DFT results

Compound & Symmetry & Theory & Formation energy [eV atom⁻¹] \\
\hline
Cs3Cu8Se6 & C2/m & r²SCAN & -0.56 \\
Ti2CoNi & Fm-3m & r²SCAN & -0.35 \\
KCr2F6 & I-4m2 & r²SCAN+U+rVV10 & -2.95 \\
Na4Ge2Te5 & P-1 & r²SCAN+rVV10 & -0.70 \\
LaZnIn & P63/mmc & r²SCAN & -0.56 \\
ReSiO4 & Cmcm & r²SCAN & -2.05 \\
KVS2 & R-3m & r²SCAN & -1.32 \\
LaBiO2I2 & P4mm & HSE06+D3 & -1.99 \\